Formula	Space group	Functional	Remark	Result
Ba₃Al₂Si₂ (barium aluminum silicide)	Immm, orthorhombic	r2SCAN	metallic, and in good metals electrons carry most of the heat	electronic heat conductivity λe at room temperature by the Wiedemann–Franz–Lorenz law 8.3 W/m·K; Pugh ratio (K/G) 1.62; longitudinal wave speed cL 4.17 km s⁻¹; transverse acoustic velocity 2.43 km s⁻¹; mean acoustic wave velocity 2.69 km s⁻¹; Debye temp. 253 K; minimal lattice thermal conductivity (k_min) 0.50 W/m·K
Mg4CuAg2	R-3m	r2SCAN	metallic, and in good metals electrons carry most of the heat	electronic heat conductivity λe at room temperature by the Wiedemann–Franz–Lorenz law 110 W/m·K; Pugh ratio (K/G) 2.14; longitudinal wave speed cL 4.48 km s⁻¹; transverse acoustic velocity 2.41 km s⁻¹; mean acoustic wave velocity 2.69 km s⁻¹; Debye temp. 300 K; minimal lattice thermal conductivity (k_min) 0.73 W/m·K
intermetallic LaMgGa₂Al	I4̄m2, tetragonal	r2SCAN	metallic, and in good metals electrons carry most of the heat	electronic heat conductivity λe at room temperature by the Wiedemann–Franz–Lorenz law 18 W/m·K; Pugh ratio (K/G) 1.55; longitudinal wave speed cL 5.00 km s⁻¹; transverse acoustic velocity 2.94 km s⁻¹; mean acoustic wave velocity 3.26 km s⁻¹; Debye temp. 350 K; minimal lattice thermal conductivity (k_min) 0.79 W/m·K
intermetallic Y₂Ni₂Sn	Immm, orthorhombic	r2SCAN	metallic, and in good metals electrons carry most of the heat	electronic heat conductivity λe at room temperature by the Wiedemann–Franz–Lorenz law 20 W/m·K; Pugh ratio (K/G) 2.85; longitudinal wave speed cL 4.52 km s⁻¹; transverse acoustic velocity 2.21 km s⁻¹; mean acoustic wave velocity 2.48 km s⁻¹; Debye temp. 273 K; minimal lattice thermal conductivity (k_min) 0.68 W/m·K
intermetallic Zr₂Ag	I4/mmm, tetragonal	r2SCAN	metallic, and in good metals electrons carry most of the heat	electronic heat conductivity λe at room temperature by the Wiedemann–Franz–Lorenz law 28 W/m·K; Pugh ratio (K/G) 2.56; longitudinal wave speed cL 4.66 km s⁻¹; transverse acoustic velocity 2.36 km s⁻¹; mean acoustic wave velocity 2.64 km s⁻¹; Debye temp. 284 K; minimal lattice thermal conductivity (k_min) 0.68 W/m·K
Zr₄N₅ (zirconium nitride)	C2/m, monoclinic	r2SCAN	metallic, and in good metals electrons carry most of the heat	electronic heat conductivity λe at room temperature by the Wiedemann–Franz–Lorenz law 8.3 W/m·K; Pugh ratio (K/G) 1.75; longitudinal wave speed cL 7.93 km s⁻¹; transverse acoustic velocity 4.52 km s⁻¹; mean acoustic wave velocity 5.02 km s⁻¹; Debye temp. 632 K; minimal lattice thermal conductivity (k_min) 1.7 W/m·K
intermetallic Fe₇Co	Immm, orthorhombic	r2SCAN	metallic, and in good metals electrons carry most of the heat	κe at room temperature (Wiedemann–Franz, PBEsol) 88 W/m·K; Pugh ratio (K/G) 2.41; longitudinal wave speed cL 5.90 km s⁻¹; transverse acoustic velocity 3.05 km s⁻¹; mean acoustic wave velocity 3.42 km s⁻¹; Debye temp. 450 K; minimal lattice thermal conductivity (k_min) 1.3 W/m·K
intermetallic VPd₂	Immm, orthorhombic	r2SCAN	metallic, and in good metals electrons carry most of the heat	electronic heat conductivity λe at room temperature by the Wiedemann–Franz–Lorenz law 45 W/m·K; Pugh ratio (K/G) 2.30; longitudinal wave speed cL 5.28 km s⁻¹; transverse acoustic velocity 2.77 km s⁻¹; mean acoustic wave velocity 3.10 km s⁻¹; Debye temp. 379 K; minimal lattice thermal conductivity (k_min) 1.0 W/m·K
intermetallic YMg₂Pd₅	I4/mmm, tetragonal	r2SCAN	metallic, and in good metals electrons carry most of the heat	electronic heat conductivity λe at room temperature by the Wiedemann–Franz–Lorenz law 83 W/m·K; Pugh ratio (K/G) 2.39; longitudinal wave speed cL 4.71 km s⁻¹; transverse acoustic velocity 2.44 km s⁻¹; mean acoustic wave velocity 2.73 km s⁻¹; Debye temp. 320 K; minimal lattice thermal conductivity (k_min) 0.83 W/m·K
intermetallic Y₂ZnAl	Fm3̄m, cubic	r2SCAN	metallic, and in good metals electrons carry most of the heat	electronic heat conductivity λe at room temperature by the Wiedemann–Franz–Lorenz law 24 W/m·K; Pugh ratio (K/G) 1.49; longitudinal wave speed cL 5.09 km s⁻¹; transverse acoustic velocity 3.03 km s⁻¹; mean acoustic wave velocity 3.35 km s⁻¹; Debye temp. 350 K; minimal lattice thermal conductivity (k_min) 0.76 W/m·K
HfNb₂C₂ (hafnium niobium carbide)	Immm, orthorhombic	r2SCAN	metallic, and in good metals electrons carry most of the heat	electronic heat conductivity λe at room temperature by the Wiedemann–Franz–Lorenz law 43 W/m·K; Pugh ratio (K/G) 1.55; longitudinal wave speed cL 6.55 km s⁻¹; transverse acoustic velocity 3.86 km s⁻¹; mean acoustic wave velocity 4.27 km s⁻¹; Debye temp. 529 K; minimal lattice thermal conductivity (k_min) 1.4 W/m·K
Zr₈N₅ (zirconium nitride)	P4̄m2, tetragonal	r2SCAN	metallic, and in good metals electrons carry most of the heat	electronic heat conductivity λe at room temperature by the Wiedemann–Franz–Lorenz law 13 W/m·K; Pugh ratio (K/G) 2.25; longitudinal wave speed cL 6.71 km s⁻¹; transverse acoustic velocity 3.55 km s⁻¹; mean acoustic wave velocity 3.96 km s⁻¹; Debye temp. 479 K; minimal lattice thermal conductivity (k_min) 1.3 W/m·K